Computed values

HN(CH3)2 on the mixed nitrogen/titanium-terminated TiN (100) surface was studied in optB88-vdW//rev-vdW-DF2 (remark: the same calculation in rev-vdW-DF2 missed its lab check), where its adsorption energy (negative if bound) equals -1.12 eV and its formation energy (against CH4(g), NH3(g) and H2(g)) equals 0.76 eV.
Within optB88-vdW//rev-vdW-DF2, H2 adsorbed on CH2CHCH2-precovered Mo(110) with 2.7 CH2CHCH2 per nm² (simulation cell of 1.12 nm² in the surface plane) (remark: the same calculation in rev-vdW-DF2 missed its lab check on clean surfaces) is found to have an adsorption energy (negative if bound) of -0.35 eV.
Within optB88-vdW//rev-vdW-DF2, H2 adsorbed on Ru(0001) precovered with 2.9 tmm per nm² (1.02 nm² cell, tmm: trimethylenemethane) (remark: the same calculation in rev-vdW-DF2 missed its lab check on clean surfaces; an adsorbed state may be short-lived) is found to have an adsorption energy (negative if bound) of -0.20 eV.
Within ωB97M-V//r2SCAN+rVV10, HfCl4 adsorbed on bare α-quartz SiO2(0001), closed by siloxane bridges (coverage 0.70 per nm², intact) (remark: not checked against measurements) is found to have an adsorption energy (negative if bound) of -0.44 eV.
OH on bare θ-phase TaN(0001) terminating in Ta (molecular adsorption, coverage 1.12 nm⁻²) was studied in vdW-DF2 (remark: the same calculation in r2SCAN+rVV10 missed its lab check; the surface is metastable, as it has a lower form; at best metastable, as a reacted form is lower in r2SCAN+rVV10), where its adsorption energy (negative if bound) equals -5.11 eV.
Within r2SCAN+rVV10//rev-vdW-DF2, the Zn(C2H5)(acac)/Co(0001) adsorption system (acac: acetylacetonate) (remark: the same calculation in rev-vdW-DF2 missed its lab check; a bond is so stretched that an adsorbate may be little more than its pieces; some starts fell apart, so it may be short-lived) is found to have an adsorption energy (negative if bound) of -1.89 eV and a formation energy (against Zn(s), CH4(g), H2O(g) and H2(g)) of 5.98 eV.
HfCl4 adsorbed on bare Pt(111) (coverage 0.94 per nm², intact) was studied in vdW-DF2 (remark: the same calculation in r2SCAN+rVV10 missed its lab check), where its adsorption energy (negative if bound) equals -0.84 eV.
SiCl4 adsorbed on the bare a-HfO2 surface (a = amorphous) (molecular adsorption, coverage 0.84 nm⁻²) was studied in RPBE-D3//r2SCAN+rVV10 (remark: not checked against measurements; one small patch, and a learned potential made the glass; at best metastable, as a reacted form is lower in r2SCAN+rVV10), where its adsorption energy (negative if bound) equals -0.96 eV.
SiMe2(OMe)2 adsorbed on bare Cu(111) (coverage 1.14 per nm², intact) was studied in r2SCAN+rVV10 (remark: this method missed its lab check), where its adsorption energy (negative if bound) equals -0.83 eV.
TiCl4 adsorbed on Si0.5Ge0.5(100) with OH on the Si and H on the Ge of each dimer, on alternate sides of the row (molecular adsorption, coverage 0.82 nm⁻²) was studied in HSE06-D3//r2SCAN+rVV10 (remark: not checked against measurements; one random arrangement of the alloy), where its adsorption energy (negative if bound) equals -1.02 eV.
clean alpha-phase Al2O3(0001) substrate after BCl3 adsorption (molecular adsorption, coverage 0.73 nm⁻²) was studied in HSE06-D3//r2SCAN+rVV10 (remark: not checked against measurements; at best metastable, as a reacted form is lower in r2SCAN+rVV10; a bond of the surface opens), where its adsorption energy (negative if bound) equals -2.13 eV.
AlMe3 adsorbed on bare W(110) (coverage 0.88 per nm², intact) was studied in r2SCAN+rVV10 (remark: this method missed its lab check; counts from the monomer, though the vapour can be largely dimers; at best metastable, as a reacted form is lower in r2SCAN+rVV10), where its adsorption energy (negative if bound) equals -2.25 eV.
Within RPBE-D3//r2SCAN+rVV10, PH3 adsorbed on the bare a-InGaZnO4 surface (a = amorphous) (molecular adsorption, coverage 0.86 nm⁻²) (remark: not checked against measurements; one small patch, and a learned potential made the glass) is found to have an adsorption energy (negative if bound) of -1.04 eV.
acetic acid adsorbed on Si(111), with one Cl on each top Si atom (coverage 0.87 per nm², intact) was studied in RPBE-D3//r2SCAN+rVV10 (remark: not checked against measurements), where its adsorption energy (negative if bound) equals -0.21 eV.
CHCCHCCF2(ads) on Al-terminated CuAl2(001), θ phase was studied in rev-vdW-DF2 (remark: this method missed its lab check), where its adsorption energy (negative if bound) equals -3.87 eV and its formation energy (against CH4(g), HF(g) and H2(g)) equals 7.33 eV.
Within RPBE//rev-vdW-DF2, CH4 adsorbed on Ni/Si-terminated NiSi(111) (remark: the same calculation in rev-vdW-DF2 missed its lab check) is found to have an adsorption energy (negative if bound) of 0.07 eV.
Within HSE06-D3//r2SCAN+rVV10, SiH4 adsorbed on bare anatase TiO2(101) (coverage 0.86 per nm², intact) (remark: not checked against measurements) is found to have an adsorption energy (negative if bound) of -0.43 eV.
Al(CH3CH(CH2)CH3)Cl2 adsorbed on Al/Rh-terminated RhAl(110) was studied in RPBE//rev-vdW-DF2 (remark: the same calculation in rev-vdW-DF2 missed its lab check), where its adsorption energy (negative if bound) equals -0.64 eV and its formation energy (against Al(s), CH4(g), HCl(g) and H2(g)) equals 0.41 eV.
C2H2 on the Si-terminated (021) facet of TiSi2 in the C49 structure (axis convention a < c < b) was studied in optB88-vdW//rev-vdW-DF2 (remark: the same calculation in rev-vdW-DF2 missed its lab check), where its adsorption energy (negative if bound) equals -2.34 eV and its formation energy (against CH4(g) and H2(g)) equals 2.09 eV.
Within RPBE//rev-vdW-DF2, AlH3(N(CH3)3) adsorbed on Al/Sc-terminated Al3Sc(111) precovered with 6.9 Cl per nm² (simulation cell of 1.16 nm² in the surface plane) (remark: the same calculation in rev-vdW-DF2 missed its lab check on clean surfaces; an adsorbed state may be short-lived; it may split as it lands) is found to have an adsorption energy (negative if bound) of 0.07 eV and a change in adsorption energy from the clean surface (positive if weaker) of 0.77 eV.
Al(N(CH3)2)F2 on the Al-terminated Al3Ta(110) surface was studied in r2SCAN+rVV10//rev-vdW-DF2 (remark: the same calculation in rev-vdW-DF2 missed its lab check), where its adsorption energy (negative if bound) equals -3.03 eV and its formation energy (against Al(s), CH4(g), NH3(g), HF(g) and H2(g)) equals -3.82 eV.
WF6 adsorbed at the fluorinated (-111) face of monoclinic ZrO2, 18.0 F per square nanometre (molecular adsorption, coverage 0.75 nm⁻²) was studied in HSE06-D3//r2SCAN+rVV10 (remark: not checked against measurements; the surface is metastable, as it has a lower form), where its adsorption energy (negative if bound) equals -0.53 eV.
CO on N/Rh(111) at an N precoverage of 4.0 atoms/nm² (simulation cell of 1.01 nm² in the surface plane) was studied in r2SCAN+rVV10//rev-vdW-DF2 (remark: the same calculation in rev-vdW-DF2 missed its lab check on clean surfaces; the slab's lower magnetic state isn't used), where its adsorption energy (negative if bound) equals -2.09 eV and its change in adsorption energy from the clean surface (positive if weaker) equals 0.21 eV.
Within optB88-vdW//rev-vdW-DF2, H2 adsorbed on (112)-oriented, Si-terminated tetragonal MoSi2 after predeposition of 12.1 Si atoms per nm² (simulation cell of 1.24 nm² in the surface plane) (remark: the same calculation in rev-vdW-DF2 missed its lab check on clean surfaces) is found to have an adsorption energy (negative if bound) of -0.09 eV and a change in adsorption energy from the clean surface (positive if weaker) of -0.01 eV.
Within optB88-vdW//rev-vdW-DF2, surface-bound Si3H8 on (210)-oriented TiSi (silicon termination, axial lengths b < c < a) (remark: the same calculation in rev-vdW-DF2 missed its lab check; an adsorbate has partly split) is found to have an adsorption energy (negative if bound) of -2.22 eV and a formation energy (against SiH4(g) and H2(g)) of -2.03 eV.
Ir(CH2CHCH2)3 adsorbed on CH3C-precovered Ir(111) with 3.7 CH3C per nm² (simulation cell of 1.61 nm² in the surface plane) was studied in RPBE//rev-vdW-DF2 (remark: the same calculation in rev-vdW-DF2 missed its lab check on clean surfaces), where its adsorption energy (negative if bound) equals 0.98 eV.
Within rev-vdW-DF2//r2SCAN+rVV10, GaMe3 adsorbed on bare Cu2O(111) (coverage 0.81 per nm², intact) (remark: not checked against measurements; partly dissociated, with a bond stretched by over 18%; at best metastable, as a reacted form is lower in r2SCAN+rVV10) is found to have an adsorption energy (negative if bound) of -1.47 eV.
hexafluoroacetylacetone (enol) adsorbed on bare β-Ga2O3(010) (molecular adsorption, coverage 0.73 nm⁻²) was studied in RPBE-D3//r2SCAN+rVV10 (remark: not checked against measurements; the surface is metastable, as it has a lower form; at best metastable, as a reacted form is lower in r2SCAN+rVV10; a bond of the surface opens), where its adsorption energy (negative if bound) equals -1.41 eV.